When FrKI2 in #166 is calculated with r2SCAN+rVV10, the shortest K–I distance is 3.54 angstrom and the shortest Fr–I distance is 3.87 angstrom. When C6H4ClIO in P21/c is calculated with r2SCAN+rVV10, the ΔHf is -0.13 eV atom⁻¹. We ran r2SCAN meta-GGA on Au5Bi in #65 and found that its mean atoms-in-molecules (AIM) charge on Au is -0.16 e and its mean atoms-in-molecules (AIM) charge on Bi is 0.78 e. We ran r2SCAN shifted to the HSE06 gap on RbSrCuF6 in #74 and found that its optical absorption edge at 1 μm⁻¹ (direct transitions only) is 3.51 eV, its computed onset energy in excess of the band gap Eg is 0.01 eV, its optical absorption edge at 10 μm⁻¹ (direct transitions only) is 4.27 eV, its absorption coefficient at 589 nm from direct transitions is 0.00 per μm and its ideal solar cell efficiency for a 0.5 μm thick absorber with direct absorption only is 0.9 %. When YPSe3S in P-1 is calculated with r2SCAN+rVV10, the stiffness coefficient c45 is 0.5 GPa, the stiffness coefficient c46 is -2.3 GPa and the stiffness coefficient c56 is 2.8 GPa. We ran r2SCAN meta-GGA on K2Pb4Si8O21 in #2 and found that its silicon 3p occupation number per atom is 0.9, its occupied Si 3p band centre relative to the VBM is -5.13 eV, its oxygen 2p occupation number per atom is 5.1 and its occupied O 2p band centre relative to the VBM is -3.23 eV. When Rb2Nb2P2S11 in P21/m is calculated with r2SCAN+rVV10, the E above hull is 0.0 meV per atom, the cohesive energy is 4.24 eV atom⁻¹ and the density ρ is 2.98 g/cm³. We ran r2SCAN meta-GGA on ZrPdZn in Immm and found that its ΔHf is -0.58 eV atom⁻¹. When KBa3RuO6 in R-3c is calculated with HSE06 hybrid DFT, the computed E_gap is 2.88 eV. We ran r2SCAN meta-GGA on ErNiGa2 in #63 and found that its average QTAIM atomic volume of Er is 15.6 Å³, its average QTAIM atomic volume of Ni is 15.7 Å³ and its average QTAIM atomic volume of Ga is 17.6 Å³. We ran r2SCAN meta-GGA on Li2GaAlS4 in I-4 and found that its electron effective mass is 0.50 m_e. When Bi3Se2S2 in #12 is calculated with r2SCAN+rVV10, the position of the reflectivity dip is 750 nm and the dip reflectance is 30 %.